Simulation summary

## ML SnS/AuAl2(111)
r²SCAN+rVV10 results
remark: the sheet didn't stay whole
change of vacuum level on adding the sheet: -0.382 eV

## Pt(111) bonded to LiGaO2(100)
r²SCAN+rVV10 with HSE06 band edges results
electron barrier: 2.33 eV

## monolayer SnSe on Mo(110)
r²SCAN+rVV10 results
remark: the sheet didn't stay whole
spacing: 2.022 Å

## Si (elemental silicon), Te_{Si}
HSE06 hybrid DFT results
remark: further charges may be stable
transition level above valence band (+2/+1): 0.67 eV
transition level below conduction band (+2/+1): 0.48 eV
transition level above valence band (+1/0): 0.99 eV
transition level below conduction band (+1/0): 0.16 eV
measured: Si (Fd-3m): defect level above the valence band 0.73 eV (for Te, double donor, Te+/Te2+ (A-center), optical threshold, approximate, photo-ESR), defect level below the conduction band 0.202 eV (single crystal, for Te, double donor, shallow B-center (Te0), thermal activation energy, Hall effect), defect level below the conduction band 202 meV (for Te, donor, thermal ionisation energy)

## Cs8I4Br3 (C2/m, #12)
r²SCAN+rVV10 results
volume: 55.9 Å³/atom

## Sc6FeAs2 (P-62m, #189)
r²SCAN + spin-orbit coupling results
magnetic anisotropy constant: -0.19 MJ/m³
magnetic anisotropy energy: -0.21 meV per magnetic atom

## Ti4PdBi (C2/m, #12)
r2SCAN meta-GGA results
Curie Weiss temperature: 9.0 K

## La6IrCl11 (C2/m, #12)
r²SCAN+rVV10 results
field gradient Vzz (Ir): 99.1 ×10²¹ V/m²
field gradient's asymmetry (Ir): 0.07
quadrupole coupling size (Ir): 1954 MHz
highest NQR line (Ir): 978 MHz

## MgRhPt3 (Cmcm, #63)
r2SCAN meta-GGA results
field gradient Vzz (Rh): -1.35 ×10²¹ V/m²
field gradient's asymmetry (Rh): 0.18

## Mo5Cr4 (I4/mmm, #139)
r²SCAN + spin-orbit coupling results
magnetic anisotropy constant: -0.16 MJ/m³
magnetic anisotropy energy: -0.032 meV per magnetic atom

## Mg2TiIr5B2 (P4/mbm, #127)
r²SCAN + spin-orbit coupling results
remark: The undoped crystal's own electrons and holes change the coefficient by 10 μV/K or more up to 10²¹ per cm³ at 300 K, up to 10²¹ at 600 K and up to 10²¹ at 900 K, and the second set's often at heavier doping and lower temperature too. Those values hang on the overlap, and on giving electrons and holes the same relaxation time. r2SCAN can close a real gap
undoped Seebeck coefficient with scattering by density of states (300 K): -4 μV/K

## MgMnPd2 (I4/mmm)
r²SCAN + spin-orbit coupling results
orbital moments (spins along c, Mn): 0.011 μB
orbital moments (spins along a, Mn): 0.010 μB